Computed values

r²SCAN predicts that the (11-20) face of AlB2P2As (space group P3m1, no. 156) (film 6.7 angstroms in thickness) has a calculated energy band gap of 0.52 eV.

r²SCAN gives the (110) face of YAuPb (space group F-43m, no. 216) (film 14.3 angstroms in thickness) (remark: doubtful: it includes the strain energy of another functional's geometry) a specific surface energy of 1.16 J m-2.

PBEsol predicts that the (100) face of CoCu (space group C2/m, no. 12) (film 16.2 angstroms in thickness) has a D(E) averaged from about 0.2 eV below to about 0.2 eV above EF of 0.963 states/eV per atom, a spin polarization ratio near the Fermi energy of -62.35 % and a maximum site-projected spin moment of 1.610 μ_B.

HSE06@PBE predicts that a 2D slab of InGaSeTe (space group P3m1, no. 156) (N = 3 layers) has a calculated direct gap Eg,dir of 0.887 eV.

PBE+D3(BJ) gives a 2D slab of HfSSe (space group P2_1/m, no. 11) (N = 3 layers) an electron affinity (EA) of 5.12 eV.

PBE predicts that the (010) face of molybdenum diphosphide (MoP2) (space group Cmc2_1, no. 36) (film 16.8 angstroms in thickness) has a specific surface energy of 1.29 J m-2.

LDA gives the (100) face of ordered SnSe0.5Te0.5 (space group C2/m, no. 12) (film 14.2 angstroms in thickness) (remark: doubtful) a work function of 4.26 eV.

optB86b-vdW gives BiSb5Se3Te6 (space group P1) a calculated energy gap between occupied and unoccupied states of 0.057 eV.

vdW-DF-C09 predicts that the (11-20) face of Ga3AlP3As (space group R3m, no. 160) (film 9.7 angstroms in thickness) (remark: doubtful: it includes the strain energy of another functional's geometry) has a specific surface energy of 1.00 J m-2.

LAK predicts that a neutral vacant W site in WMoSe2Te2 (space group P3m1, no. 156) (24-atom supercell) has a calculated energy gap between occupied and unoccupied states of 0.000 eV.

PBE predicts that a Ni-for-Mn substitution in manganese antimonide (MnSb) (space group P6_3/mmc, no. 194) (on 1 of 16 sublattice sites) has a D(E) averaged from about 0.4 eV below to about 0.4 eV above EF of 0.796 states/eV per atom, a spin polarization ratio near the Fermi energy of -29.36 %, a total spin magnetic moment of the cell of 41.35 μ_B and a maximum site-projected spin moment of 2.858 μ_B.

PBE gives the neutral Ta self-interstitial in Ba2TiTaO6 (space group P4/mmm, no. 123) (30-atom supercell) a D(E) averaged from about 0.4 eV below to about 0.4 eV above EF of 0.289 states/eV per atom.

PBE predicts that the (0001) surface of W3Mo (space group R-3m) (3.7 Å film) has a specific surface energy of 3.35 J m-2.

SevenNet-0 (machine-learned potential) predicts that a Sb-for-Te substitution (site 2 of 3) in ordered MoS0.5Te1.5 (space group P3m1, no. 156) (on 1 of 12 sublattice sites) (remark: doubtful: it includes the strain energy of another functional's geometry) has a substitution energy E_sub of 0.33 eV.

r²SCAN gives HfTaN2 (space group Amm2, no. 38) a D(E) averaged from about 0.4 eV below to about 0.4 eV above EF of 0.309 states/eV per atom.

HSE06 gives SnSi3C4 (space group Amm2) a calculated widest band gap in the vicinity of the Fermi level of 1.642 eV and a calculated energy gap between occupied and unoccupied states of 1.642 eV.